Computed values

LDA + Kubo-Greenwood on PBEsol geometries predicts that randomly distributed Ir vacancies in Al3Ir (P63/mmc) (concentration 25% on the iridium sublattice, 6.2 per 100 sites overall, frozen ions, orientationally averaged) (remark: not checked against measurements; the perfect host distorts too; many defects may have changed form on relaxing) has a residual resistivity of 168 μΩ cm and a residual resistivity per defect concentration of 27 μΩ cm per % of sites.